According to LDA, a dielectric stack of 1.8 nm HfO2 over 0.74 nm SiO2 topped with TiC and containing 2 capping-plane scandium and 3 oxygen-plane nitrogen atoms has a threshold voltage (Vt) of 0.594 V, an areal carrier density in the channel of 1.44 10¹²/cm², an effective work function φ_eff of 4.80 eV and an interface separation work (W_sep) of 7.12 J/m².

According to drift-diffusion with the PBEsol barrier (HSE06 oxide band edges), TiN/HfO2 (1.8 nm)/SiO2 (0.75 nm) with 1 Al and 1 Y in the cap plane has a threshold voltage (Vt) of -0.174 V and an areal carrier density in the channel of 13.5 10¹²/cm².

According to LDA, the VN/HfO2 (1.8 nm)/SiO2 (0.7 nm) stack with 2 Al in the cap plane, 3 vacancies in the oxygen plane and 4 vacancies in the contact plane has a threshold voltage (Vt) of 0.710 V, a log10 of the gate leakage current density of -6.64 A/cm², an effective work function φ_eff of 4.91 eV and an interface separation work (W_sep) of 7.07 J/m².

At the LDA level, ZrN gate on 1.8 nm HfO2 over a 0.7 nm SiO2 interlayer (3 O-plane and 4 contact-plane sites vacant, 2 O incorporated in the second plane) shows a threshold voltage (Vt) of 0.0261 V, an areal carrier density in the channel of 10.7 10¹²/cm², an effective work function φ_eff of 4.23 eV and an interface separation work (W_sep) of 7.58 J/m².

According to r2SCAN, the HfN electrode on 2.83-nm-thick HfO2 and 0.5-nm-thick SiO2 with a capping plane containing 1 Al and an oxygen plane containing 2 C and 1 N has a threshold voltage (Vt) of 0.262 V, a log10 of the gate leakage current density of -7.24 A/cm², an areal carrier density in the channel of 6.55 10¹²/cm² and an effective work function φ_eff of 4.47 eV.

According to PBE, the TaC gate on 1.4 nm HfO2 with a 0.5 nm SiO2 interfacial layer, 2 N in the oxygen plane and 3 Ru in the plane of contact has a threshold voltage (Vt) of 0.0758 V, an areal carrier density in the channel of 12.9 10¹²/cm², an effective work function φ_eff of 4.27 eV and an interface separation work (W_sep) of 4.19 J/m².

At the PBE level, the MoC/HfO2 (1.8 nm)/SiO2 (0.7 nm) stack with 1 Al in the cap plane, 3 vacancies in the oxygen plane and 4 vacancies in the contact plane shows a threshold voltage (Vt) of 0.693 V, a log10 of the gate leakage current density of -6.44 A/cm², an areal carrier density in the channel of 0.414 10¹²/cm², an effective work function φ_eff of 4.90 eV and an interface separation work (W_sep) of 7.35 J/m².

At the LDA level, WC on 2.8 nm HfO2 and 0.4 nm SiO2, oxygen plane with 1 N, contact plane with 2 Pt and 1 Re shows a threshold voltage (Vt) of 0.414 V, a log10 of the gate leakage current density of -7.36 A/cm², an areal carrier density in the channel of 4.52 10¹²/cm², an effective work function φ_eff of 4.62 eV and an interface separation work (W_sep) of 4.87 J/m².

According to PBE, NbC on 2.8 nm HfO2 and 0.7 nm SiO2, cap plane with 1 Al, oxygen plane with 3 vacant, contact plane with 4 vacant has a threshold voltage (Vt) of 0.717 V, a log10 of the gate leakage current density of -11.7 A/cm², an areal carrier density in the channel of 0.159 10¹²/cm², an effective work function φ_eff of 4.94 eV and an interface separation work (W_sep) of 8.35 J/m².

At the drift-diffusion with the PBEsol barrier (HSE06 oxide band edges) level, NbN/1.4 nm HfO2/0.87 nm SiO2 gate stack (oxygen plane: 3 N, contact plane: 4 Hf, 2nd plane: 1 B) shows a threshold voltage (Vt) of -0.432 V and an areal carrier density in the channel of 17.3 10¹²/cm².